Computed values

compound	space group	case	theory	remark	result	experimental value
TiPt2Al	P4/mmm	V(Al)⁰, 32-atom supercell	DFT (r2SCAN)	-	mean outward relaxation of the nearest neighbours around the defect -0.025 angstrom; largest displacement magnitude among host-lattice atoms 0.118 angstrom	-
Pd3Ni7	C2/m	V(Ni)⁰ (site 4 of 4), 30-atom supercell	DFT-PBEsol	-	density of states within about 0.4 eV of the Fermi energy 1.486 states/eV per atom; near-EF spin polarization -61.89 %; maximum local spin moment 0.788 μB	-
Cu2Cd3HgGa2Se8	C2	-	DFT-PBEsol	-	formation enthalpy -0.45 eV per atom	-
RhNi2Al3	P4/mmm	Li substituting for Ni, 1 in 8	optB88-vdW	-	density of states within about 0.4 eV of the Fermi energy 0.371 states/eV per atom	-
Ti3CN2 (1 0 0) surface	P4/nmm	6.0 Å thick film	hybrid DFT (HSE06)	doubtful: it includes the strain energy of another functional's geometry	surface energy per unit area 3.34 J/m^2	-
RuCo2Rh3Al6	Pmm2	-	MACE-MPA-0 (machine-learned potential)	-	bulk modulus B0 197 GPa	-
Ba2CaLa3Ge3Sn3	C2	-	HSE03	-	density of states within about 0.4 eV of the Fermi energy 0.616 states/eV per atom	-
TiNbWCo9	Amm2	Ir substituting for Co (next to 8 Co, 2 Nb and 2 W), 1 in 18	DFT (LDA)	doubtful: it includes the strain energy of another functional's geometry	substitution energy E_sub -0.14 eV	-
Hg2Zn5Se7	Imm2	Sb(Hg), site fraction 1/4	hybrid DFT (HSE06)	-	theoretical maximum gap around the Fermi energy 1.078 eV; theoretical gap between the highest occupied and lowest unoccupied levels 0.000 eV	-
Au13Cu2 (1 1 0) surface	P-1	7.9 Å thick film	DFT-PBEsol	-	surface energy per unit area 1.25 J/m^2	-
α-Ti	P63/mmc	Al(Ti), site fraction 1/36	DFT-PBEsol	-	density of states within about 0.4 eV of the Fermi energy 1.243 states/eV per atom	-
Fe2Co3Pt2Ni	C2	Li(Ni), site fraction 1/4	DFT-PBEsol	-	substitution energy E_sub 0.20 eV	-
LiCa4B3N6	Im-3m	Ge(B), site fraction 1/6	AM05	-	theoretical gap between the highest occupied and lowest unoccupied levels 0.197 eV	-
ZrO2	P42/nmc	Ca(Zr), site fraction 1/16	hybrid DFT (HSE06)	-	theoretical maximum gap around the Fermi energy 5.521 eV; theoretical gap between the highest occupied and lowest unoccupied levels 0.000 eV	undoped ZrO2 (tetragonal, P42/nmc): band gap 5.8 eV
berndtite (SnS2)	P-3m1	Rh(Sn), site fraction 1/9	HSE06+D3(BJ)	-	theoretical gap between the highest occupied and lowest unoccupied levels 0.000 eV	-
Ca2LaRuO6	R-3	Re(Ru), site fraction 1/4	DFT-PBEsol	-	maximum local spin moment 1.722 μB	-
double perovskite Cs2NaLaCl6	-	V(Cs)⁰, 30-atom supercell	DFT (r2SCAN)	doubtful: the cell's symmetry or starting geometry may have kept it from a lower structure	mean outward relaxation of the nearest neighbours around the defect 0.117 angstrom; largest displacement magnitude among host-lattice atoms 0.185 angstrom	-
Ba3Ca	C2/m	-	DFT (r2SCAN)	-	cell parameter a 8.787 angstrom; unit-cell parameter b 8.793 angstrom; lattice constant c 13.26 angstrom	-
SrCu3	R-3m	Au(Cu) (site 1 of 2), site fraction 1/24	DFT (r2SCAN)	-	cell parameter a 4.206 angstrom; lattice constant c 15.68 angstrom; doped-site bond distance d_avg, averaged over the 6 nearest neighbours 2.539 angstrom; volume change per atom 1.113 %	-
HfZrNb2Se6Te2	Pm	-	r2SCAN+rVV10	-	atomic volume 24.8 A^3/atom	-
Mg6InAl	P4/mmm	Mn substituting for Mg (next to 4 In and 8 Mg), 1 in 24	hybrid DFT (HSE06)	-	substitution energy E_sub 0.27 eV	-
K2UO4 (0 0 1) surface	I4/mmm	19.8 Å thick film	r2SCAN+D3(BJ)-ATM	-	electron affinity 1.99 eV	-
chalcopyrite ZnSnAs2	I-42d	P(As), site fraction 1/16	DFT-PBEsol	-	substitution energy E_sub -0.05 eV	-
V10Co (1 1 0) surface	C2/m	7.7 Å thick film	DFT (LDA)	-	work function φ 4.23 eV	-